DFT results

In3Al2P3As2 in Imm2 (+1% biaxial strain in the (001) plane) was studied in WC, where its E_strained − E_unstrained equals 1.408 meV/atom and its direction-averaged in-plane stress σip (positive for tension) equals 0.898 GPa.
Within DFT (PBEsol), GaAlBiSb in #9 (under +1.5% shear between [001] and [010]) is found to have an E_strained − E_unstrained of 0.556 meV/atom and a shearing stress of 0.408 GPa.
Ga2AlP2As in I-4m2 (-1.5% biaxial strain in the (001) plane) was studied in r²SCAN+D3(BJ), where its E_strained − E_unstrained equals 4.285 meV/atom and its direction-averaged in-plane stress σip (positive for tension) equals -2.203 GPa.
Within r²SCAN+D3(BJ), YLu2F3Br6 in C2/m (-1% uniaxial strain along [001]) is found to have an E_strained − E_unstrained of 0.319 meV/atom and a uniaxial stress (tension positive) of -0.366 GPa.
Within DFT (LDA), β-GaS in #194 (uniaxial strain ∥ [0001]: -0.75%) is found to have an E_strained − E_unstrained of 0.208 meV/atom and a uniaxial stress (tension positive) of -0.232 GPa.
Within DFT (r2SCAN), In4GaAs4Sb in I-4m2 (+0.75% biaxial strain in the (001) plane) is found to have an E_strained − E_unstrained of 0.773 meV/atom and a direction-averaged in-plane stress σip (positive for tension) of 0.578 GPa.
Within DFT (LDA), Ag2HgSnS2Se2 in #42 ((001) in-plane biaxial strain of -1.2%) is found to have an E_strained − E_unstrained of 1.083 meV/atom and a direction-averaged in-plane stress σip (positive for tension) of -0.584 GPa.
full-Heusler NbFe2Al in Fm-3m (+2% biaxial strain in the (110) plane) was studied in DFT (LDA), where its E_strained − E_unstrained equals 13.15 meV/atom and its direction-averaged in-plane stress σip (positive for tension) equals 8.451 GPa.
Al5P2As3 in I-4m2 (+2% biaxial strain in the (110) plane) was studied in DFT (r2SCAN), where its E_strained − E_unstrained equals 6.674 meV/atom and its direction-averaged in-plane stress σip (positive for tension) equals 2.389 GPa.
Sn3ZnO4 in Amm2 (-3% biaxial strain in the (001) plane, other dimensions held) was studied in r²SCAN+D3(BJ), where its E_strained − E_unstrained equals 19.33 meV/atom and its direction-averaged in-plane stress σip (positive for tension) equals -6.416 GPa.
Within MEAM (force field), CoNi5 in #123 (uniaxial strain ∥ [110]: +0.8%) is found to have an E_strained − E_unstrained of 0.354 meV/atom and a uniaxial stress (tension positive) of 1.301 GPa.
Within TM, AlNbO4 in #65 ((100) in-plane biaxial strain of -1%) is found to have an E_strained − E_unstrained of 4.189 meV/atom and a direction-averaged in-plane stress σip (positive for tension) of -6.443 GPa.
β-CuCNS in #186 ((10-10) in-plane biaxial strain of +1%) was studied in DFT (PBEsol), where its E_strained − E_unstrained equals 1.470 meV/atom and its direction-averaged in-plane stress σip (positive for tension) equals 1.414 GPa.
Within DFT (r2SCAN), SiGe in P-3m1 (+1.5% biaxial strain in the (0001) plane, other dimensions held) is found to have an E_strained − E_unstrained of 6.249 meV/atom and a direction-averaged in-plane stress σip (positive for tension) of 3.151 GPa.
Within hybrid DFT (HSE06), Ga3AlNAs3 in Pm (+1% biaxial strain in the (001) plane) is found to have an E_strained − E_unstrained of 1.752 meV/atom and a direction-averaged in-plane stress σip (positive for tension) of 1.655 GPa.
alpha-cristobalite GeO2 in #92 ((100) in-plane biaxial strain of -1%) was studied in DFT (PBEsol), where its E_strained − E_unstrained equals 0.459 meV/atom and its direction-averaged in-plane stress σip (positive for tension) equals -0.500 GPa.